Calculated properties

SiH2I2 on hydroxylated β-Ga2O3(010) carrying 5.8 on-top and 5.8 bridging OH groups per square nanometre, molecularly adsorbed at 0.73 per nm²
functional: RPBE-D3//r2SCAN+rVV10
remark: not checked against measurements; at best metastable, as a reacted form is lower in r2SCAN+rVV10
adsorption energy (negative if bound): -0.59 eV

amorphous Ga-Zn mixed oxide with a molar Ga-to-Zn ratio of 1:1, Ga atom (bonded to 4 O at 1.81 to 1.85 Å), sample 7, generated by quenching, no defect introduced
functional: HSE06 on r2SCAN geometries
remark: such values missed their lab check; a learned potential made the glass
quadrupole coupling C_Q of ⁷¹Ga: -12.2 MHz

the aqueous cleavage of the Ti-N bond of Ti(OH)3-NHTi(OH)3 (a cluster model of the oxidised surface of a nitride of Ti) by oxalic acid, 3 further explicit waters, etchant at 1 mol/L, a path on which the metal first binds the new group
functional: r2SCAN-D4/SMD//B3LYP-D4
remark: this method missed its lab check; the change with temperature is unreliable; the metal has fewer neighbors than in many solids, so may react far more easily than its film; the metal may hold too few waters; ωB97M-V's barriers on metals are below measured ones; forms with a further bridge, which can be much lower, were left out
log10 of the Eyring rate per bond in s⁻¹ (80 °C, 1 mol/L of etchant): 7.9

amorphous In-Ga-Zn-O (In:Ga:Zn = 2:1:1), In atom (bonded to 6 O at 2.07 to 2.23 Å) (the higher in coupling of 2 such), sample 8, generated by quenching, no defect introduced
functional: DFT-r2SCAN
remark: such values missed their lab check, which had only other elements; a learned potential made the glass; the sign means little, as η is near 1
quadrupole coupling C_Q of ¹¹⁵In: 132 MHz
field-gradient asymmetry η: 0.90

amorphous In-Ga-Zn-O (In:Ga:Zn = 1:2:1), O atom (bonded to 1 Ga and 2 Zn; to 1 In, 1 Ga and 1 Zn without the defect; 3.05 Å from the defect) at an O vacancy (charge +2; the missing O was bonded to 1 In, 1 Ga and 1 Zn; nearest metals Ga at 1.9 Å, Zn at 2.1 Å, In at 3.0 Å, In at 3.1 Å and In at 3.4 Å)
functional: DFT-r2SCAN
remark: such values missed their lab check; a learned potential made the glass; the structure isn't a minimum in HSE06; includes a lasting rearrangement of the glass
quadrupole coupling C_Q of ¹⁷O: 4.25 MHz
field-gradient asymmetry η: 0.39

SiH3CH3 adsorbed on the Si-terminated Mo3Si(110) surface pre-covered by 8.9 Cl nm⁻², periodic surface cell of 1.35 square nanometres
functional: rev-vdW-DF2
remark: this method missed its lab check on clean surfaces
adsorption energy (negative if bound): -0.21 eV

amorphous In-Ga-Zn-O (In:Ga:Zn = 10:1:1), O atom (bonded to 3 In; to 4 In without the defect; 3.29 Å from the defect) at an O vacancy (charge +2; the missing O was bonded to 2 In and 1 Zn; nearest metals In at 2.4 Å, Zn at 2.5 Å, In at 2.6 Å, In at 3.3 Å and In at 3.6 Å)
functional: DFT-r2SCAN
remark: such values missed their lab check; a learned potential made the glass; the structure isn't a minimum in HSE06; includes a lasting rearrangement of the glass
quadrupole coupling C_Q of ¹⁷O: 5.43 MHz
field-gradient asymmetry η: 0.31

aqueous cleavage of the Si-O bond of Si(OH)-O at a corner of the cube Si8O12, whose other corners bear H (a cluster model of SiO2) by HF with H3O⁺, with 3 extra water molecules treated explicitly, 1 mol L⁻¹ preassembled etchant, via an associative pathway
functional: ωB97M-V/C-PCM//B3LYP-D4
remark: this method missed its lab check; in ωB97M-V/SMD it lies below a neighboring minimum, so is no barrier from that side
Gibbs energy of the second transition state relative to the separated reactants (Si-O breaks and H transfer, 25 °C): 71.8 kJ/mol

aqueous oxidation of the Si-H bond of Si-H on the dimer of a nine-atom cage cut from Si(100) and capped with H (a cluster model of silicon) by H2O2 with NH3, stepwise oxidation mechanism, with 3 additional explicit waters, etchant as a preformed complex at 1 M
functional: r2SCAN-D4/SMD//B3LYP-D4
remark: this method missed its lab check
Gibbs energy of the reactant complex relative to the separated reactants (25 °C): 29.1 kJ/mol
Gibbs energy of the first transition state relative to the separated reactants (Si-O forms, 25 °C): 61.9 kJ/mol
Gibbs energy of the intermediate relative to the separated reactants (adduct, 25 °C): 50.1 kJ/mol
Gibbs energy of the second transition state relative to the separated reactants (H-O forms, Si-H breaks and O-O breaks, 25 °C): 64.5 kJ/mol
Gibbs energy of the product complex relative to the separated reactants (25 °C): -385.8 kJ/mol

single S adatom on the Ir(111) surface
functional: transition-state theory on r2SCAN+rVV10
remark: this method missed its lab check on barriers
rate per path of hopping in the easiest direction (25 °C): 7.2 s⁻¹
rate per path of hopping in the easiest direction (100 °C): 1800 s⁻¹
rate per path of hopping in the easiest direction (250 °C): 1e+06 s⁻¹
rate per path of hopping in the easiest direction (400 °C): 3.4e+07 s⁻¹

tetragonal ZrSiO4 (I41/amd, no. 141), N substituting for O neighboring the O vacancy, charge +2, spin 1/2, about Cs symmetry, nucleus: Zr with 6 O at 2.05 to 2.33 Å and 1 N at 2.23 Å, 2.23 Å from the atom with the most spin
functional: DFT-HSE06
remark: the isotropic part is numerically unsure by about 3 MHz; the isotropic part lacks core polarization
isotropic ⁹¹Zr hyperfine coupling a: 14.9 MHz

bare bixbyite In2O3(111), F atom (in F5Mo; bonded to Mo, and to In of the surface; F-Mo 1.93 Å, F-surface In 2.30 Å; one of 2 alike) of reacted MoF6 (split into F5MoO (with O from the slab, on In) and F (on In)), coverage 0.56 per nm²
functional: HSE06 ΔSCF on r2SCAN+rVV10 geometries
remark: not checked against measurements; other products may be lower; less sure, as electrons probably drifted into a level that the hole pulls down
core-level F 1s binding-energy shift (relative to F bonded to Mo in gaseous MoF6): -2.04 eV

cubic ordered In0.75Al0.25As (P-43m, no. 215), K substituting for In, ordered alloy
functional: r2SCAN+rVV10
distance from the K atom to its nearest neighbour, As (charge 0): 2.96 Å
displacement of the K atom from the lattice site (charge 0): 0.89 Å
distance from the K atom to its nearest neighbour, As (charge -1): 2.88 Å
displacement of the K atom from the lattice site (charge -1): 0.70 Å
distance from the K atom to its nearest neighbour, As (charge -2): 2.98 Å
displacement of the K atom from the lattice site (charge -2): 0.90 Å

Si–O bond cleavage in the low-k organosilicate cluster model Si(CH3)2(OH)–OSi(OH)3 by two HF molecules in aqueous solution, with 3 extra waters treated explicitly, 1 mol L⁻¹ preassembled etchant, via an associative path other than the lowest path identified
functional: PBE0-D3(BJ)/SMD//B3LYP-D4
remark: this method missed its lab check
Gibbs energy barrier at 25 °C (largest rise from the reactants or any minimum reached first): 71.1 kJ/mol

reaction Al(N(CH3)2)I2* → Al(N(CH3)2)I* + I* on Al/Cu-terminated θ-CuAl2(101)
functional: rev-vdW-DF2
Al-I distance in the transition state (breaking bond): 3.47 Å
magnitude of the transition state's imaginary frequency (rigid slab): 34 cm-1
net Bader charge on the adsorbate in the transition state: -0.38 e
zero-point correction to the forward barrier: -0.02 eV

zinc-blende GaSb (F-43m, no. 216), Sb antisite on the Ga site, lowest formation energy configuration for each q
functional: DFT-HSE06
remark: not checked against measurements
relaxation volume (charge +1, Fermi level at the valence band top): 21.2 Å³
relaxation volume (charge +1, Fermi level at the conduction band bottom): 45.8 Å³
slope of the formation energy with tensile biaxial strain in the (001) plane (charge +1, Fermi level at the valence band top): -82 meV/%
slope of the formation energy with tensile strain under uniaxial stress along [110] (charge +1, Fermi level at the valence band top): -40 meV/%